Cs₃KTc₂O₈ [C2/m] / HSE06 / largest sphere-integrated Tc moment magnitude 0.42 μB
CeIrH₆ [R3̄m] / HSE06 / calculated energy band gap 3.36 eV
LaY₄S₅ [Immm] / r²SCAN / n(La 5d) per atom summed over filled states 2.3 / n(La 4f) per atom summed over filled states 0.2 / EF-referenced center of mass of the occupied La 4f partial DOS -2.52 eV / n(Y 4d) per atom summed over filled states 2.1 / n(S 3p) per atom summed over filled states 4.6 / EF-referenced center of mass of the occupied S 3p partial DOS -5.38 eV
BaAgAuGe2 [I-4m2] / r²SCAN / Ge–Ge nearest-neighbor distance 2.57 Å / Ag–Ge nearest-neighbor distance 2.69 Å / Au–Ge nearest-neighbor distance 2.69 Å / Ba–Ge nearest-neighbor distance 3.52 Å